Computed values

VFe3Se4 in P-43m by DFT (r2SCAN) (remark: doubtful) => VRH Poisson's ratio 0.280, v<sub>L</sub> (polycrystal) 3.348 km s⁻¹, polycrystalline transverse sound velocity 1.851 km s⁻¹, Debye temperature from elastic wave velocities 218.3 K
intermetallic AgCuAl<sub>2</sub> in #8 by DFT (PBEsol) => VRH Poisson's ratio 0.386, v<sub>L</sub> (polycrystal) 4.825 km s⁻¹, polycrystalline transverse sound velocity 2.077 km s⁻¹, Debye temperature from elastic wave velocities 284.9 K
SrHfF6 in Fm-3m by DFT (PBEsol) => VRH Poisson's ratio 0.332
intermetallic SrPd<sub>7</sub> in #225 by SG4 => VRH Poisson's ratio 0.356, v<sub>L</sub> (polycrystal) 4.410 km s⁻¹, polycrystalline transverse sound velocity 2.085 km s⁻¹, Debye temperature from elastic wave velocities 277.5 K
intermetallic TiAgCu<sub>4</sub> in #216 by DFT (PBEsol) => VRH Poisson's ratio 0.304, v<sub>L</sub> (polycrystal) 5.376 km s⁻¹, polycrystalline transverse sound velocity 2.855 km s⁻¹, Debye temperature from elastic wave velocities 404.5 K
yttrium germanide (YGe<sub>3</sub>) in #221 by hybrid DFT (HSE06) => VRH Poisson's ratio 0.306, v<sub>L</sub> (polycrystal) 4.359 km s⁻¹, polycrystalline transverse sound velocity 2.302 km s⁻¹, Debye temperature from elastic wave velocities 282.9 K
magnesium yttrium carbide (MgY<sub>3</sub>C) in #221 by DFT (r2SCAN) => VRH Poisson's ratio 0.270, v<sub>L</sub> (polycrystal) 5.399 km s⁻¹, polycrystalline transverse sound velocity 3.032 km s⁻¹, Debye temperature from elastic wave velocities 344.0 K
intermetallic Pt<sub>2</sub>CuZn in #47 by DFT (PBEsol) => VRH Poisson's ratio 0.355, v<sub>L</sub> (polycrystal) 4.389 km s⁻¹, polycrystalline transverse sound velocity 2.080 km s⁻¹, Debye temperature from elastic wave velocities 291.9 K
titanium manganese rhodium silicide (TiMnRhSi) in #216 by optB88-vdW => VRH Poisson's ratio 0.291, v<sub>L</sub> (polycrystal) 6.923 km s⁻¹, polycrystalline transverse sound velocity 3.757 km s⁻¹, Debye temperature from elastic wave velocities 533.6 K
intermetallic Ru<sub>2</sub>CuNi in #25 by DFT (PBEsol) => VRH Poisson's ratio 0.290, v<sub>L</sub> (polycrystal) 6.260 km s⁻¹, polycrystalline transverse sound velocity 3.403 km s⁻¹, Debye temperature from elastic wave velocities 490.3 K
intermetallic ScCdPt<sub>4</sub> in #216 by hybrid DFT (HSE06) => VRH Poisson's ratio 0.353, v<sub>L</sub> (polycrystal) 4.261 km s⁻¹, polycrystalline transverse sound velocity 2.032 km s⁻¹, Debye temperature from elastic wave velocities 263.1 K
intermetallic SrPdAu<sub>4</sub> in #216 by DFT (PBEsol) => VRH Poisson's ratio 0.362, v<sub>L</sub> (polycrystal) 3.458 km s⁻¹, polycrystalline transverse sound velocity 1.607 km s⁻¹, Debye temperature from elastic wave velocities 200.3 K
NaCl-type InP by PET-OMAD-S (machine-learned potential) => VRH Poisson's ratio 0.296, v<sub>L</sub> (polycrystal) 4.689 km s⁻¹, polycrystalline transverse sound velocity 2.523 km s⁻¹, Debye temperature from elastic wave velocities 307.1 K [experimental value: InP (F-43m): Poisson's ratio 0.36, transverse speed of sound 3.08 km/s; InP (cubic, F-43m): Debye temperature 420 K (300 K); InP (zincblende, F-43m): longitudinal speed of sound 5.13 km/s (300 K)]
rubidium vanadium manganese fluoride (Rb<sub>2</sub>VMnF<sub>6</sub>) in #225 by DFT (PBEsol) => VRH Poisson's ratio 0.312, v<sub>L</sub> (polycrystal) 5.071 km s⁻¹, polycrystalline transverse sound velocity 2.649 km s⁻¹, Debye temperature from elastic wave velocities 361.7 K
ScRhCd4 in F-43m by PET-OMAD-S (machine-learned potential) => VRH Poisson's ratio 0.301, v<sub>L</sub> (polycrystal) 4.455 km s⁻¹, polycrystalline transverse sound velocity 2.378 km s⁻¹, Debye temperature from elastic wave velocities 297.5 K
cesium rubidium vanadium phosphide (CsRbV<sub>2</sub>P<sub>4</sub>) in #216 by optB88-vdW => VRH Poisson's ratio 0.476, v<sub>L</sub> (polycrystal) 4.172 km s⁻¹, polycrystalline transverse sound velocity 0.898 km s⁻¹, Debye temperature from elastic wave velocities 95.45 K